| Compound | Space group | System | Method | Remark | Result |
|---|---|---|---|---|---|
| (001)-oriented CuPSe surface | Pnma | 10.7 Å slab | rev-vdW-DF2 | - | average DOS within approximately ±0.2 eV of the Fermi level 0.500 states/eV per atom |
| YScN2 | I41/amd | (001) surface, 9.3 Å film | SevenNet-0 (machine-learned potential) | - | surface energy per unit area 1.0 J m-2 |
| Ba2ZnN2 | I4/mmm | neutral Ba interstitial (Ba_i), 25-atom host supercell, chemical potentials taken from the elemental phases | MACE-MPA-0 (machine-learned potential) | - | defect formation enthalpy ΔHf 2.6 eV |
| (110)-oriented Sr2ZnPAs surface | Cmc2_1 | 4.1 Å slab | r2SCAN+D3(BJ)-ATM | - | surface energy per unit area 0.8 J m-2 |
| GaAl5 | P-3m1 | - | vdW-DF-cx | - | average DOS within approximately ±0.4 eV of the Fermi level 0.406 states/eV per atom |
| SrYLuF8 | C2 | - | MS2 | - | calculated energy gap 7.1 eV |
| (101)-oriented Y5PtZn4 surface | P4/mmm | 10.4 Å slab | PBEsol | - | vacuum work function 3.4 eV |
| SnPtS2Se2 | C2/m | - | rev-vdW-DF2 | - | mean atomic volume 22 Å³/atom |
| ordered Ca2Sn0.5Ge0.5Te3 | C2/m | - | PBE0 | - | calculated energy gap 2.2 eV |
| Zn3BiI3 | Pm | - | vdW-DF3-opt1 | doubtful: it includes the strain energy of another functional's geometry | formation energy -0.5 eV atom⁻¹ |
| ZrTi5N | Cm | - | PET-OMat-S (machine-learned potential) | - | transverse acoustic velocity vT in polycrystalline form 3.397 km s⁻¹; Debye temperature (elastic) 444.9 K |
| (100)-oriented cesium tetrachloroaluminate surface | Pnma | 17.5 Å slab | HSE06 | - | surface energy per unit area 0.1 J m-2 |